Computed values

[BEEF-vdW] Pb3 S4 Se2 Sn3 (P1, no. 1): mh* (harmonic average over directions) = 0.482 m0, alloy formation enthalpy from the R3m parent compounds PbSnSe2 and PbSnS2 = 3.544 meV per atom
[DFT (r2SCAN)] Ca4 Ge1 Te5 (I4, no. 79): mh* (harmonic average over directions) = 0.729 m0
[HISS] Mg2Cd4S3Se3 (Cm) (remark: doubtful): mh* (harmonic average over directions) = 0.578 m0
[vdW-DF] Ca2 La2 O2 S3 (C2/m, no. 12): mh* (harmonic average over directions) = 1.069 m0
[rVV10] ordered Al0.5Ga0.5S (Cm, no. 8): mh* (harmonic average over directions) = 1.273 m0, isotropic shear modulus μ (Hill approximation) = 17.20 GPa, Young's modulus E in the Hill approximation = 43.54 GPa, Poisson's ratio (Hill) = 0.266
[DFT (r2SCAN)] Cs1 H1 Se3 (P21, no. 4) (remark: doubtful): mh* (harmonic average over directions) = 2.562 m0
[TASK] barium aluminum tantalate (Fm-3m, no. 225) (remark: doubtful): mh* (harmonic average over directions) = 1.387 m0
[DFT-PBEsol] Li3 P1 Se3 Te1 (Cm, no. 8): mh* (harmonic average over directions) = 0.891 m0, isotropic shear modulus μ (Hill approximation) = 6.60 GPa, Young's modulus E in the Hill approximation = 18.29 GPa, Poisson's ratio (Hill) = 0.385, speed of sound (longitudinal, polycrystalline) = 3.115 km s⁻¹
[DFT (r2SCAN)] ordered Mg0.125Cd0.25Zn0.625S (P3m1, no. 156) (remark: doubtful: two programs disagree under PBEsol): mh* (harmonic average over directions) = 0.695 m0
[DFT (r2SCAN)] SrYAgSe3 (C2/m): mh* (harmonic average over directions) = 0.405 m0
[r2SCAN+D3(BJ)] Be1 Cd1 Ge1 O2 S2 (C2, no. 5): mh* (harmonic average over directions) = 0.736 m0
[DFT (r2SCAN)] Cs2 Sn1 Te4 Zn2 (C2/m, no. 12): mh* (harmonic average over directions) = 0.778 m0